Calculations on Y2CrCoSi2C [Cm] with DFT-r2SCAN yield an Y 4d orbital occupancy per atom of 2.1, a Cr 3d orbital occupancy per atom of 5.2, an occupied Cr 3d band centre relative to E_F of -2.16 eV, a Co 3d orbital occupancy per atom of 7.9, an occupied Co 3d band centre relative to E_F of -2.17 eV and a Si 3p orbital occupancy per atom of 3.0.
Calculations on MgIn₄SnS₈ (magnesium indium tin sulfide) [No. 160] with DFT-r2SCAN yield a S 3p orbital occupancy per atom of 4.8 and an occupied S 3p band centre relative to E_F of -3.81 eV.
Calculations on V2Cr4Ge3C3 [C2/c] with DFT-r2SCAN yield a Ge 4p orbital occupancy per atom of 2.8, an occupied Ge 4p band centre relative to E_F of -3.99 eV, a C 2p orbital occupancy per atom of 3.3 and an occupied C 2p band centre relative to E_F of -4.82 eV.
With r²SCAN+rVV10, we obtain for Y₆PtI₁₀ (yttrium platinum iodide) [No. 2] an Y 4d orbital occupancy per atom of 2.0, a VBM-referenced center of mass of the occupied Y 4d partial DOS of -2.96 eV, a Pt 5d orbital occupancy per atom of 8.6, a VBM-referenced center of mass of the occupied Pt 5d partial DOS of -3.84 eV, an I 5p orbital occupancy per atom of 5.3 and a VBM-referenced center of mass of the occupied I 5p partial DOS of -4.14 eV.